DFT results

1. α-cristobalite SiO2(101) slab bearing 4.9 single silanols (≡Si-OH) per square nanometer of surface, band of the bend of OH bonded to Si (mixed with the Si-O stretch of OH bonded to Si; motion of the slab's own bonds; 4 modes per cell) at the reacting site before the step O-H* + MoOCl4 → O-MoOCl3* + HCl, cell area 1.6 nm²: DFT (PBEsol) (remark: not checked against measurements; rough, from few k-points) per-cell infrared absorption intensity summed over x and y in the surface plane 410 km/mol
2. (0001) surface of β-Si3N4 bearing 6.0 NH2 and 6.0 NH per square nanometer, band of the symmetric N-H stretch of NH2 bonded to Hf (2 modes per cell) at the reacting site after the step N-Hf(NH2)(NEtMe)2* + NH3 → N-Hf(NH2)2(NEtMe)* + HNEtMe (earlier: Hf(NEtMe)4 binds at N-H and loses NEtMe as HNEtMe, then NH3 replaces the grafted group's NEtMe with NH2, releasing HNEtMe), cell area 1.5 nm²: rev-vdW-DF2 (remark: not checked against measurements; the product may have lower forms) integrated IR absorption intensity per cell, polarised along the surface normal 2.8 km/mol
3. bare Si(001) slab with the (2×1) reconstruction, band of the Si-N stretch of NH2 bonded to Si (one mode per cell) at the reacting site after the step NH3(g) → NH2* + H* (at the two atoms of one dimer (bare Si and bare Si)), cell area 2.4 nm²: DFT (PBEsol) (remark: not checked against measurements; the product may have lower forms) integrated IR absorption intensity per cell, polarised along the surface normal 12 km/mol